Simulation summary

Formula; System; Functional; Spin population summed over all Mg atoms [electrons]; Spin population summed over all O atoms [electrons]; Spin population summed over all Ti atoms [electrons]
magnesium oxide (MgO); complex formed by a substitutional titanium impurity at the magnesium site and a vacant magnesium site, charge -1, spin 1/2, about Cs symmetry; HSE06; 0.01; 0.10; 0.89